Calculated properties

Mg(OH)$_2$·H$_2$O in C2, species: H2O, start: crystal / r²SCAN+D3 (remark: the crystal is unstable) / mean reaction energy for full H$_2$O release: 0.70 eV per molecule